Mo in Im-3m, no. 229, Si_Mo–Cl_Mo defect pair, 108-site supercell, 3.15 Å apart, on lattice sites 2.73 Å apart, sharing no host neighbours; DFT (r2SCAN); relaxation volume difference ΔΩ_rel (pair minus sum of isolated defects): 0.8 Å^3; greatest distance moved by a host atom: 0.08 Å; Bader charge on Si: -0.56 e; shortest Si-Mo interatomic distance: 2.69 Å; off-centre shift of silicon relative to its lattice site: 0.07 Å; Bader charge on Cl: -0.80 e
Al2Cu in I4/mcm, no. 140, interstitial-interstitial C–F complex, θ phase structure, 96-site supercell, 3.85 Å apart, sharing 1 host neighbour, C beside 5 Al, F beside 2 Al; DFT (r2SCAN); relaxation volume difference ΔΩ_rel (pair minus sum of isolated defects): -1.7 Å^3; greatest distance moved by a host atom: 0.58 Å; shortest C-Al interatomic distance: 1.96 Å; shortest F-Al interatomic distance: 1.78 Å